According to DFT (LDA), Al2 Co3 (P4/mmm) has a net magnetic moment μ of 0.39 μ_B/atom.
At the MACE-MPA-0 (machine-learned potential) level, Ag1 Co7 Ni2 (P3m1) shows a G_VRH of 75.74 GPa, a modulus of elasticity (Hill average) of 198.3 GPa, an elastic stiffness constant C11 of 298.5 GPa, an elastic stiffness constant C12 of 138.9 GPa, an elastic stiffness constant C13 of 88.76 GPa and an elastic stiffness constant C33 of 330.9 GPa.
Measurements on unstrained Cr (Im-3m) find a refractive index of 3.19 (at 633 nm). At the DFT (PBEsol) level, alpha-chromium metal (-1% biaxial strain in the (001) plane) shows a R(589 nm) of 62.34 %, a refractive index at 589 nm of 4.512 and a refractive index at 193 nm of 0.703.
At the DFT (r2SCAN) level, Al5 Co2 Ni1 Pt2 (Amm2) (+2.4% uniaxial strain along [010], other dimensions held) shows a density of electronic states g(E) within roughly 0.2 eV on either side of the Fermi level of 0.404 states/eV per atom and an electron spin polarization in an energy window around EF of -14.39 %.
According to SCAN+rVV10, tantalum phosphide (I4₁md) (-1% uniaxial strain along [001]) has a volume of 15.4 Å³/atom.
According to DFT (r2SCAN), Ni7 W1 (P6̄m2) has a volume of 11.0 Å³/atom.
According to rev-vdW-DF2, Au1 Cl3 Co1 (Cmc2₁) has an E_form of -0.37 eV/atom.
At the DFT (PBEsol) level, Ca2 Mn1 N3 (P1̄) shows a unit cell dimension a of 5.320 angstrom, a unit-cell parameter b of 5.651 angstrom, a lattice parameter c of 6.239 angstrom, a mass per unit volume of 3.763 g cm⁻³ and an average nearest-neighbor distance ⟨dNN⟩ of 1.949 angstrom.
According to BEEF-vdW, Ag1 Ni1 Pt4 (P4/mmm) (spins ferromagnetic) has a net magnetic moment μ of 0.27 μ_B/atom.
At the DFT (r2SCAN) level, C1 Ge2 Si2 (Imm2) (-1.2% biaxial strain in the (100) plane) shows a unit cell dimension a of 3.630 angstrom, a unit-cell parameter b of 3.591 angstrom, a lattice parameter c of 25.61 angstrom, a mass per unit volume of 4.246 g cm⁻³, an average nearest-neighbor distance ⟨dNN⟩ of 2.159 angstrom and a smallest first-neighbour distance of silicon of 2.035 angstrom.
According to optB88-vdW, B1 Hf1 Zr1 (P2₁/m) (P21/m order with 64% unlike pairs) (remark: doubtful: it includes the strain energy of another functional's geometry) has a ΔE vs. P2/m order of 0.924 meV per atom.
At the DFT (PBEsol) level, Co3 Ni1 (P4/mmm) (remark: doubtful) shows a density of electronic states g(E) within roughly 0.2 eV on either side of the Fermi level of 1.312 states/eV per atom.